DFT results

crystal; space group; case; theory; remark; result; experiment
CuCo; P6_3/mmc, hexagonal; (10-10)-oriented surface, 8.5 Å thick film; MEAM (force field); -; surface energy σ 1.56 J/m²; -
BiNaO2; C2/c, monoclinic; (001)-oriented surface, 9.6 Å thick film; HSE06@PBE; -; ionization potential (IP) 5.42 eV; -
alpha-chromium(III) oxide; -; P_{O} center, substitution level 1/24; GGA-PBEsol; -; "total spin moment ms of the cell 1 μ_B; maximum site-projected spin moment 2.184 μ_B"; -
W2SeTe3; Pm, monoclinic; As_{Te} center (site 1 of 6), substitution level 1/12; PBE+D3(BJ); -; average DOS within approximately ±0.4 eV of the Fermi level 0.316 states/eV per atom; -
Zr5HfN8; R-3m, rhombohedral; -; PET-OMat-S (machine-learned potential); -; volume per atom 13.6 Å³ per atom; -
periclase (magnesium oxide); -; (001)-oriented surface, 10.5 Å thick film; HSE06@PBE; -; electron affinity χ 1.30 eV; MgO (Fm-3m): electron affinity 1 eV
Al2InP3; Imm2, orthorhombic; (010)-oriented surface, 5.9 Å thick film; GGA-PBE; -; electron affinity χ 5.15 eV; -
alpha-cristobalite silica; -; -; PW91; doubtful: it includes the strain energy of another functional's geometry; heat of formation -2.88 eV per atom; formation enthalpy -909.5 kJ/mol (α-cristobalite, 298 K)
NiPtCo; P3m1, trigonal; -; MACE-MPA-0 (machine-learned potential); -; minimum optical phonon frequency ω_min at the Γ point (imaginary modes negative) 89.00 cm^-1; -
CuNiTi; I4mm, tetragonal; (110)-oriented surface, 8.9 Å thick film; GGA-PBEsol; -; average DOS within approximately ±0.2 eV of the Fermi level 0.643 states/eV per atom; -
AuAg; R-3m; (11-20) surface, 7.2 Å film; vdW-DF; -; calculated E_gap 0.00 eV; -
ferroelectric LiTaO3; R3c; -; r²SCAN; -; calculated E_gap 4.29 eV; band gap 4.7 eV
HfSeTe; -; two-dimensional (2D) nanosheet; GGA-PBEsol; doubtful; work function 4.86 eV; -
Na3SI; Pm-3m; -; WC; -; volume per atom 29.5 Å³ per atom; -
Hf2Zr2NbN5; R3m; neutral N vacancy (next to 3 Hf and 3 Nb), 40-atom cell; GGA-PBE; -; average DOS within approximately ±0.4 eV of the Fermi level 0.343 states/eV per atom; -
t-zirconium dioxide; -; Bi_{Zr} center, substitution level 1/8; DFT-LDA; -; "total spin moment ms of the cell 1 μ_B; maximum site-projected spin moment 0.118 μ_B"; -